| compound | theory | d_min(W_ads-W_surf) [Å] | d(F_ads–W_surf), shortest [Å] | d(O_ads–W_surf), shortest [Å] | maximum W–F bond distance in the adsorbate [Å] | W–O bond length in the adsorbate [Å] |
|---|---|---|---|---|---|---|
| adsorbed WOF4 on W(110) | rev-vdW-DF2 | 2.72 | 2.07 | 2.04 | 2.19 | 1.82 |